{"compound": "CsLaTe2", "space_group": "R-3m", "system": "(11-20) surface, thickness t = 14.1 Å", "method": "DFT-r2SCAN", "surface energy [J/m²]": 0.43}
{"compound": "BaSrZr2O6", "space_group": "I-42m", "system": "(100) surface, 5.8 Å film", "method": "MACE-MPA-0 (machine-learned potential)", "surface energy [J/m²]": 0.85}
{"compound": "MgZr6Bi2", "space_group": "P-62m", "system": "(10-10) surface, 13.5 Å film", "method": "DFT-PBEsol", "surface energy [J/m²]": 1.50}
{"compound": "In2TeS4", "space_group": "I4/m", "system": "(100) surface, 14.5 Å film", "method": "PBEsol+D3(BJ)", "remark": "doubtful: it includes the strain energy of another functional's geometry", "surface energy [J/m²]": 0.48}
{"compound": "Ga10La2Pd", "space_group": "I4/mmm", "system": "(101) surface, thickness t = 12.9 Å", "method": "vdW-DF3-opt1", "remark": "doubtful: it includes the strain energy of another functional's geometry", "surface energy [J/m²]": 0.99}
{"compound": "NOSc2", "space_group": "C2/c", "system": "(001) surface, thickness t = 4.4 Å", "method": "DFT-r2SCAN", "surface energy [J/m²]": 1.40}
{"compound": "AlCoIrPt", "space_group": "P4mm", "system": "(110) surface, thickness t = 7.8 Å", "method": "DFT-r2SCAN", "surface energy [J/m²]": 2.11}
{"compound": "AlAu2Pd3", "space_group": "Cmmm", "system": "(010) surface, thickness t = 18.6 Å", "method": "r2SCAN+SOC", "remark": "doubtful: it includes the strain energy of another functional's geometry", "surface energy [J/m²]": 1.56}
{"compound": "As2GaPd7", "space_group": "I4/mmm", "system": "(100) surface, thickness t = 3.9 Å", "method": "MACE-MPA-0 (machine-learned potential)", "surface energy [J/m²]": 1.00}
{"compound": "Ag2In", "space_group": "Pnma", "system": "(010) surface, thickness t = 8.4 Å", "method": "HISS", "remark": "doubtful: it includes the strain energy of another functional's geometry", "surface energy [J/m²]": 0.82}
{"compound": "MoV", "space_group": "Fd-3m", "system": "(311) surface, thickness t = 11.0 Å", "method": "mBEEF", "remark": "doubtful: it includes the strain energy of another functional's geometry", "surface energy [J/m²]": 3.22}
{"compound": "CaCuScSe3", "space_group": "P2_1/m", "system": "(001) surface, thickness t = 16.9 Å", "method": "r2SCAN+D3(BJ)", "surface energy [J/m²]": 0.55}